First-principles data

crystal & space group & system & observed & method & result \\
\hline
monoclinic TiHf₅N₅ & C2/m & - & - & DFT-r2SCAN & ρ 12.45 g/cm³; formation energy ΔEcp relative to the most competing phases 71 meV per atom; cohesive energy of the solid 7.22 eV/atom; electronic density of states at the Fermi level N(EF) 0.34 per eV per atom \\
tetragonal ordered In₀.₈Al₀.₂N & I4̄m2 & - & - & DFT-r2SCAN & ρ 6.33 g/cm³; formation energy ΔEcp relative to the most competing phases 288 meV per atom; cohesive energy of the solid 3.83 eV/atom; electronic density of states at the Fermi level N(EF) 0.03 per eV per atom \\
hexagonal AlScMg₃N₄ & P6₃mc & - & - & DFT-r2SCAN & ρ 3.01 g/cm³; formation energy ΔEcp relative to the most competing phases 318 meV per atom; cohesive energy of the solid 4.59 eV/atom \\
tetragonal Bi₃ScCa₆N₂ & I4/mmm & non-spin-polarized & - & r2SCAN+rVV10 & ρ 5.30 g/cm³; cohesive energy of the solid 4.15 eV/atom \\
ScIn3S6 & P3m1 & - & - & r2SCAN+rVV10 & ρ 4.14 g/cm³; formation energy ΔEcp relative to the most competing phases 14 meV per atom; cohesive energy of the solid 4.18 eV/atom \\
monoclinic Pt₃CaP₂F₂ & C2/m & - & - & DFT-r2SCAN & ρ 9.34 g/cm³; formation energy ΔEcp relative to the most competing phases 150 meV per atom; cohesive energy of the solid 5.24 eV/atom; electronic density of states at the Fermi level N(EF) 0.25 per eV per atom \\
rhombohedral Fe₄MnCaO₈ & R3m & - & - & r2SCAN+U & ρ 4.54 g/cm³; formation energy ΔEcp relative to the most competing phases 90 meV per atom \\
tetragonal ordered Hg₀.₅Zn₀.₅F₂ & I4₁/a & - & - & DFT-r2SCAN & ρ 7.25 g/cm³; formation energy ΔEcp relative to the most competing phases 30 meV per atom; cohesive energy of the solid 2.95 eV/atom \\
orthorhombic MgBa₃O₄ & Pmmm & - & - & DFT-r2SCAN & ρ 5.59 g/cm³; formation energy ΔEcp relative to the most competing phases 144 meV per atom; cohesive energy of the solid 5.07 eV/atom \\
trigonal AgCu₂Mg & P3 & - & - & DFT-r2SCAN & ρ 7.23 g/cm³; formation energy ΔEcp relative to the most competing phases 16 meV per atom; cohesive energy of the solid 3.18 eV/atom; electronic density of states at the Fermi level N(EF) 0.33 per eV per atom \\
monoclinic AgP & C2/m & non-spin-polarized & - & r2SCAN+rVV10 & ρ 6.30 g/cm³; cohesive energy of the solid 3.36 eV/atom; electronic density of states at the Fermi level N(EF) 0.052 per eV per atom \\
orthorhombic Ga₂CuSi₂ & Cmcm & - & - & DFT-r2SCAN & ρ 5.02 g/cm³; formation energy ΔEcp relative to the most competing phases 47 meV per atom; cohesive energy of the solid 3.79 eV/atom; electronic density of states at the Fermi level N(EF) 0.17 per eV per atom \\
orthorhombic Co₂B & Pnma & - & Co2B (I4/mcm): density = 8100 kg/m³ & DFT-r2SCAN & ρ 8.20 g/cm³; formation energy ΔEcp relative to the most competing phases 104 meV per atom; cohesive energy of the solid 5.30 eV/atom; electronic density of states at the Fermi level N(EF) 0.83 per eV per atom \\
tetragonal Ru₂SrS₅ & I4/mcm & - & - & DFT-r2SCAN & ρ 4.94 g/cm³; formation energy ΔEcp relative to the most competing phases 418 meV per atom; cohesive energy of the solid 4.37 eV/atom; electronic density of states at the Fermi level N(EF) 0.37 per eV per atom \\
triclinic IrSc₂O₅ & P1 & - & - & DFT-r2SCAN & ρ 6.57 g/cm³; formation energy ΔEcp relative to the most competing phases 101 meV per atom; cohesive energy of the solid 6.34 eV/atom; electronic density of states at the Fermi level N(EF) 0.15 per eV per atom \\
monoclinic Ru₃MgSb₃ & Cm & - & - & r2SCAN+rVV10 & ρ 9.14 g/cm³; formation energy ΔEcp relative to the most competing phases 88 meV per atom; cohesive energy of the solid 4.52 eV/atom; electronic density of states at the Fermi level N(EF) 0.33 per eV per atom \\